First-principles data

With r2SCAN+U, we obtain for LiMoO$_{2}$ (No. 166) a magnetic moment of 0.00 Bohr magnetons per atom.
Calculations on AuLiSe (No. 67) with r2SCAN+rVV10 yield a magnetic moment of 0.00 Bohr magnetons per atom.